Simulation summary

| formula | symmetry | functional | result |
|---|---|---|---|
| Ba4 Bi2 S1 | I4/mmm, #139 | r2SCAN+rVV10 | effective mass of electrons in the (001) plane 0.28 m0; m_e* along c 1.6 m0 |
| Mg12 Sr2 Zn7 | P-6, #174 | r²SCAN | intraband plasma frequency 4.54 eV; √⟨v_F²⟩ 6.44 ×10⁵ m/s; interconnect figure of merit ρλ 16.7 ×10⁻¹⁶ Ω m²; lowest free-carrier plasma energy 3.85 eV; maximum Drude plasma frequency 5.66 eV; ρ_0λ along the best axis 11.5 ×10⁻¹⁶ Ω m² |